vdW-DF-cx gives a neutral vacancy on the germanium sublattice (V_Ge) in trigonal niobium digermanide [P3212] (27-atom cell) a density of states within about 0.4 eV of the Fermi level of 0.385 states/eV per atom.